Computed values

LAK run on Ga3AlB2N6 (Cm) finished: calculated band gap = 3.4 eV
PBE0 run on hexagonal ZnS finished: calculated band gap = 4.0 eV; vs experimental value: band gap 3.91 eV (2H, 2 K, gap at Gamma)
PET-OMat-S (machine-learned potential) run on MgCd2STe2 (Imm2, no. 44) finished: volume = 32 Å³/atom
DFT-r2SCAN run on WMoSeTe3, sheet (remark: doubtful) finished: ionization energy = 4.9 eV
DFT-r2SCAN run on Rh2NiAgAl12 (I4/mmm, no. 139), at 6 GPa finished: density of states within about 0.4 eV of the Fermi level = 0.310 states/eV per atom
DFT-PBEsol run on HfMo3N4 (C2/m), +2.4% uniaxial strain along [100] finished: density of states within about 0.2 eV of the Fermi level = 0.407 states/eV per atom, energy relative to the unstrained cell = 11.16 meV/atom, uniaxial stress, positive in tension = 14.30 GPa
DFT-r2SCAN run on SrHfSi3O9 (P-6c2, no. 188) finished: volume = 14 Å³/atom
DFT-PBE run on HfZr3O8 (Immm, no. 71), on the lattice of HfTi3O8 finished: calculated smallest direct gap = 3.951 eV
revPBE run on NiAuIn (P3m1, no. 156) finished: volume = 18 Å³/atom
AM05 run on rutile-type CaBr2 (remark: without LO-TO splitting) finished: highest zone-center phonon frequency = 202 cm-1
DFT-PBE run on SnSSe, sheet, on the lattice of WSSe (remark: doubtful) finished: work function = 5.7 eV
DFT-PBE run on NaAlGe (P4/nmm, no. 129) finished: density of states within about 0.2 eV of the Fermi level = 0.143 states/eV per atom